First-principles data

When SnGeSi₂O₈ (space group Pm) is calculated with DFT (PBEsol), the ε(0) is 12.
When the (010) surface of Y2Ni3B6 (space group Cmmm) (4.3 Å film) is calculated with MS-PBEl, the density of states within about 0.2 eV of the Fermi energy is 0.557 states/eV per atom.